formula  case  theory  remark  ¹⁷O quadrupolar coupling constant C_Q [MHz]
InGaZnO4 (amorphous, low density, 5.53 g/cm³)  O atom (bonded to 1 In, 1 Ga and 1 Zn at 1.85 to 2.10 Å), defect-free, melt-quenched sample 4  LAK on r2SCAN geometries  such values missed their lab check; a learned potential made the glass  4.60